{"compound": "MgZn₃S₂Se₂", "space_group": "R3m", "method": "r²SCAN", "V/N [Å³/atom]": 21.9}
{"compound": "La₂Ir₅PtCd", "space_group": "Cm", "system": "at 20 GPa", "method": "r²SCAN", "V/N [Å³/atom]": 17.6}
{"compound": "TaNbS₄", "space_group": "P3̄m1", "system": "+2% biaxial strain in the (0001) plane", "method": "r²SCAN+D3(BJ)", "V/N [Å³/atom]": 19.9}
{"compound": "Ti3NbCu2", "space_group": "P4/mmm", "method": "PET-OMat-S (machine-learned potential)", "V/N [Å³/atom]": 15.6}